Computed values

B3LYP predicts that SnZn24Ca7O32 (space group P1) has a formation energy of -1.91 eV per atom.
r2SCAN gives TmPtGa (space group Pnma) a formation energy of -1.24 eV per atom.